First-principles data

When MoReS3Te [Pm] is calculated with vdW-DF2, the N(E) within ~0.2 eV of E_F is 0.622 states/eV per atom.
When the (100) MoPd2 surface [Cmcm] (16.4 Å thick film) is calculated with PBEsol, the N(E) within ~0.2 eV of E_F is 0.936 states/eV per atom.
When the (010) surface of W2Si [Fddd] (6.3 Å film) is calculated with HISS, the N(E) within ~0.2 eV of E_F is 0.533 states/eV per atom.
When the (100) YAu3Ga2 surface [C2/m] (22.9 Å thick film) is calculated with r2SCAN, the N(E) within ~0.2 eV of E_F is 0.343 states/eV per atom.
When the (100) Nb3Rh7 surface [C2/m] (20.6 Å thick film) is calculated with r2SCAN, the N(E) within ~0.2 eV of E_F is 0.679 states/eV per atom.
We ran PBEsol on Co3Cu4 [Imm2] and found that its N(E) within ~0.2 eV of E_F is 0.919 states/eV per atom, its degree of spin polarisation around E_F is -62.24 %, its Voigt–Reuss–Hill shear modulus is 75.81 GPa, its VRH-averaged elastic modulus E is 201.1 GPa, its maximum site-projected spin moment is 1.601 Bohr magnetons and its ν (Hill average) is 0.326.
We ran r2SCAN on the (11-20) Mg2NiSi surface [P63/mmc] (4.1 Å thick film) and found that its N(E) within ~0.2 eV of E_F is 0.478 states/eV per atom.
We ran HSE12s on a thin (110)-oriented layer of CaMgAuIn (about 12 Å thick, orientation given in the ordered crystal's axes, with aluminum in place of the outermost indium) and found that its N(E) within ~0.2 eV of E_F is 0.430 states/eV per atom.
We ran PBEsol on a thin (10-10)-oriented layer of TaCrAlC (about 8 Å thick, orientation given in the ordered crystal's axes, with zirconium in place of the outermost aluminum) and found that its N(E) within ~0.2 eV of E_F is 0.789 states/eV per atom and its degree of spin polarisation around E_F is 2.35 %.
We ran HSE06 on the (101) Nb2Cu surface [I4/mcm] (5.7 Å thick film) and found that its N(E) within ~0.2 eV of E_F is 0.752 states/eV per atom.
We ran LDA on the (100) surface of CaCo2P2 [P4/nmm] (11.5 Å film) and found that its N(E) within ~0.2 eV of E_F is 0.632 states/eV per atom.
We ran PBEsol on Rb2CoF4 [I4/mmm] and found that its N(E) within ~0.2 eV of E_F is 0.750 states/eV per atom, its degree of spin polarisation around E_F is -100 % and its maximum site-projected spin moment is 2.615 Bohr magnetons.